intermediate of the gas-phase ligand exchange WO2Cl2 + Al(N(CH3)2)3 → WO2(N(CH3)2)Cl + Al(N(CH3)2)2Cl, S = 0, new bonds formed and old bonds not yet broken / PW6B95-D3(BJ)//ωB97X-D3(BJ) (remark: not checked against measurements) / H − H(separated reactants) at 298 K -142.1 kJ mol⁻¹